Calculated properties

Crystal  System  Functional  Average Bader charge per Ca atom [e]  Average Bader charge per Hf atom [e]  Average Bader charge per O atom [e]
polar orthorhombic (Pca21) HfO2 with Ca on 3.12% of the cation sites and compensating vacancies on 1.56% of the O sites  (111) film at +2% biaxial strain, one quasi-random Hf31CaO63 cell  r2SCAN+rVV10  1.58  2.73  -1.37